Simulation summary

We ran DFT-r2SCAN on an O atom (bonded to 1 In and 2 Ga; 2.73 Å from the defect) (the higher in shift of 2 such) at an O vacancy holding two H (charge +2; as one H on metal and a hydroxyl; the missing O was bonded to 1 In, 2 Ga and 1 Zn; nearest metals Ga at 1.8 Å, Ga at 2.3 Å, In at 2.4 Å, Zn at 2.8 Å and Ga at 3.4 Å) in amorphous multicomponent oxide with In, Ga and Zn cations in a mole ratio of 2:3:1 (remark: not checked against measurements; a learned potential made the glass; without the cell's charged background, about 0.2 eV higher per unit of positive charge; with the core hole its sign may differ) and found that its initial-state O 1s binding-energy shift (relative to its element's mean in the defect-free film) is -0.31 eV and its initial-state O 1s binding-energy shift (relative to the same atom without the defect) is 0.23 eV. We ran HSE06-D3(BJ)//r²SCAN+rVV10 on the reaction O-H* + SiH3Cl → O-SiH3* + HCl (first ligand exchange) on hydroxylated α-Al2O3(0001), with 15.3 bridging OH per nm² (1.37 nm² cell) and found that its calculated gap of the thin slab with its surface states (before the step) is 5.65 eV, its highest occupied level of the slab (before the step, relative to vacuum) is -6.32 eV, its lowest unoccupied level of the slab (before the step, relative to vacuum) is -0.67 eV, its calculated gap of the thin slab with its surface states (after the step, with any gaseous product gone) is 5.78 eV, its highest occupied level of the slab (after the step, with any gaseous product gone, relative to vacuum) is -6.55 eV and its lowest unoccupied level of the slab (after the step, with any gaseous product gone, relative to vacuum) is -0.77 eV.